Computed values

compound & case & theory & remark & lg(r/s⁻¹) per free surface site, gas → TS, 1 Torr, 300 °C & lg(r/s⁻¹) per free surface site, gas → TS, 1 Torr, 400 °C & lg(r/s⁻¹) per free surface site, gas → TS, 1 Torr, 500 °C & log10 k (s⁻¹) for barrier crossing from the adsorbed state, 300 °C & log10 k (s⁻¹) for barrier crossing from the adsorbed state, 400 °C & log10 k (s⁻¹) for barrier crossing from the adsorbed state, 500 °C \\
\hline
Ge(001)-(2×1) with all other surface sites capped by H & reaction Si3H8(g) → Si3H7* + H* (dissociative adsorption) at the two atoms of one dimer (bare Ge and bare Ge), 2.56 nm² cell & transition-state theory on r²SCAN+rVV10 & this method missed its lab check on barriers & 1.4 & 1.2 & 1.1 & 8.8 & 9.3 & 9.6 \\